Calculated properties

Crystal & Symmetry & Method & Result \\
\hline
orthorhombic U$_{3}$Fe$_{2}$Ge$_{7}$ & No. 65 & DFT-r2SCAN & heat of formation -0.31 eV atom⁻¹ \\
monoclinic Pb$_{3}$(BO$_{3}$)$_{2}$ & No. 12 & r2SCAN+rVV10 & magnetic moment per atom 0.00 μ_B/atom \\